- RuIr2 (#164): r2SCAN square root of the Fermi-surface average of v_F² 7.25 10⁵ m/s, plasma frequency along the a axis 10.07 eV, plasma frequency ωp along b 10.07 eV, ωp (E ∥ c) 8.34 eV
- MgAu8Sn2 (Immm): r2SCAN net magnetization 0.0 Bohr magnetons per atom
- MgZnSe2 (#31), point defect Cu(Zn): r²SCAN+rVV10, against HSE06's band edges acceptor charge transition level referenced to the VBM 1.58 eV, depth of the defect's deepest level from the nearer band edge 1.40 eV
- Zn2BeO3 (#44): r²SCAN+rVV10 ΔHf -2.1 eV per atom
- α-La2W2O9, point defect Na(i): r²SCAN, against HSE06's band edges EC − ED 0.80 eV, depth of the defect's deepest level from the nearer band edge 0.80 eV
- Sr2Ga3Ge (#69): r2SCAN calculated energy band gap 0.0 eV
- NbTe5 (#11): r²SCAN+D4 volume 33 A^3/atom
- Al2Si2O7 (C2/c), (11-1) surface: band alignment in G0W0 (on r²SCAN's bands) quasiparticle ionisation energy (IE) from G_0W_0 10.51 eV, G0W0 electron affinity of the most stable surface 1.58 eV
- ZrMoSi (#62): RPBE (remark: +0.83 eV on another face) DFT-RPBE adsorption energy of atomic hydrogen minus that of OH 0.29 eV
- Ti8C4O3 (#12), (20-1) surface: RPBE adsorption energy of atomic nitrogen at the GGA-RPBE level -2.70 eV
- wurtzite-stannite Ag2HgSnSe4, start: HSE06: G0W0 from HSE06 minimum direct G0W0 band gap (HSE06 starting point) 0.61 eV, Eg^dir − Eg (HSE06+G0W0) 0.00 eV
- niobium arsenide (NbAs) (#225): r2SCAN ρ_calc 7.67 g/cm³, cohesive energy Ec 4.99 eV per atom, N(EF) 0.863 per eV per atom [lab value: NbAs (tetragonal, I41md): density 7.93 g/cm³]
- Ba5Ga6O14 (#36), (110) surface: r2SCAN (remark: perhaps lowered by a distortion) surface energy σ 0.8 J/m²
- RhAsPo (#198): r²SCAN+rVV10 ρ_calc 10.27 g/cm³, cohesive energy Ec 4.18 eV per atom
- Ti2AlC MAX phase (#194): r2SCAN ρ_calc 4.04 g/cm³, cohesive energy Ec 5.94 eV per atom, N(EF) 0.312 per eV per atom [lab value: density 4 g/cm³ (polycrystal, 298 K)]
- Y3InO6 (#206): r2SCAN bulk modulus K 151 GPa
- pyrochlore yttrium dititanate: HSE06 calculated energy band gap 4.5 eV
- Hf3GeO8 (#121): a fit to the RPA's screening (on r²SCAN's bands) range-separation parameter of the model dielectric function 1.51 Å⁻¹
- KZn2GaTe4 (#121): HSE06 ΔHf -0.6 eV per atom
- Ba3Sn2O7 (#139), ion: Cu, by: interstitial, directions: 1: a search for hops corrected in HSE06 (with a learned potential, which alone relaxed some or all structures) (remark: here with no correction for the supercell's size) HSE06-calculated migration energy Em of Cu_i along the easiest route 0.398 eV
- LaBi3Ni4O12 (#1): r²SCAN+U+rVV10 volume 12 A^3/atom
- chalcopyrite LISe, (110) surface: r2SCAN (remark: on (110), nearest to In and Se) CH4 dissociated-state energy with the fragments next to each other (r2SCAN meta-GGA) 0.48 eV
- Cu2MoBr6 (#148), (01-15) surface: r²SCAN+rVV10 work function φ 6.0 eV
- ScPtGa (#62): r2SCAN volume 17 A^3/atom